First-principles data

Compound, Space group, Functional, Result
Au4AgBa2Sb3, P-4m2, DFT (PBEsol), N(E) within ~0.4 eV of EF 0.323 states/eV per atom
ZnTi2N, P63/mmc, EV93, N(E) within ~0.4 eV of EF 0.531 states/eV per atom
RbCsF4, Cmmm, r2SCAN meta-GGA, N(E) within ~0.4 eV of EF 0.709 states/eV per atom; shear modulus (VRH average) 12.83 GPa; Hill Young's modulus EH 32.24 GPa; ΔE_mix vs. I4/mmm CsF2 and I4/mmm RbF2 8.160 meV atom⁻¹; Poisson's ratio (Hill) 0.257; polycrystalline longitudinal sound velocity 3.100 km/s
Al2Ti, I41/amd, HSEsol, N(E) within ~0.4 eV of EF 0.320 states/eV per atom